First-principles data

formula, space group, case, method, result
Ba2SrLu4O9, "R32, no. 155", -, PET-OMat-S (machine-learned potential), average volume per atom 16.1 Å³/atom
hexagonal gadolinia, -, (10-10) plane strained biaxially by +0.5%, GGA-PBEsol, magnetization M 2.80 μ_B/atom
manganese triiodide, "P6_3/mcm, no. 193", "spin spiral, turn angle 90°", rev-vdW-DF2, max. atomic spin moment m_s 3.637 μ_B; energy relative to the ferromagnetically initialized state 19.85 meV per Mn atom
Hf4Fe3Pt, Pmmm, -, GGA-PBEsol, formation energy from the elements -0.49 eV/atom
SnGe4C7, "P3m1, no. 156", -, optB86b-vdW, average volume per atom 11.7 Å³/atom
Mn4OsGe, "Cmmm, no. 65", -, r2SCAN meta-GGA, magnetization M 1.81 μ_B/atom
WSn3S4Se4, "R3m, no. 160", -, SCAN, power reflection coefficient at 589 nm 34.26 %; refractive index n (λ = 589 nm) 2.503; extinction coefficient κ (λ = 589 nm) 1.720; refractive index n (λ = 193 nm) 2.129; extinction coefficient κ (λ = 193 nm) 2.394
A15 Mo3Ge, "Pm-3n, no. 223", -, MACE-MPA-0 (machine-learned potential), average volume per atom 15.3 Å³/atom